{"formula": "BaPb2C2O6F2", "sg": "R-3m", "case": "2D sheet, 1 layer", "xc": "DFT-HSE06", "calculated band gap [eV]": 5.1}
{"formula": "scandium molybdenum carbide Sc2Mo2C3", "sg": "P-1", "xc": "optB86b-vdW", "calculated band gap [eV]": 0.0}
{"formula": "cesium mercury fluoride Cs2HgF6", "sg": "Fm-3m", "case": "(110) surface, 12.8 Å film", "xc": "DFT-r2SCAN", "calculated band gap [eV]": 0.0}
{"formula": "Rb2ScSbTe4", "sg": "P2/m", "xc": "DFT-r2SCAN", "calculated band gap [eV]": 1.4}
{"formula": "BeTl2SiTe4", "sg": "I-42m", "xc": "MS0", "calculated band gap [eV]": 0.5}
{"formula": "Mg5ZnGeO8", "sg": "Immm", "xc": "DFT-HSE06", "calculated band gap [eV]": 5.3}
{"formula": "Ti2Fe", "sg": "I4/mmm", "case": "(110) surface, 8.3 Å film", "xc": "DFT-HSE06", "calculated band gap [eV]": 0.0}
{"formula": "intermetallic TiV4Cr (010) surface", "sg": "C2/m", "case": "10.4 Å film", "xc": "DFT-HSE06", "calculated band gap [eV]": 0.0}
{"formula": "intermetallic CoCu2Al4", "sg": "Cm", "xc": "DFT-HSE06", "calculated band gap [eV]": 0.0}
{"formula": "intermetallic V2Pd5 (001) surface", "sg": "C2/c", "case": "3.5 Å film", "xc": "DFT-PBEsol", "calculated band gap [eV]": 0.0}
{"formula": "Rb2MgCl2Br2 (100) surface", "sg": "I4/mmm", "case": "12.5 Å film", "xc": "DFT-HSE06", "calculated band gap [eV]": 4.9}
{"formula": "intermetallic Co6Ni3Cu (110) surface", "sg": "Amm2", "case": "7.6 Å film", "xc": "DFT-PBEsol", "calculated band gap [eV]": 0.0}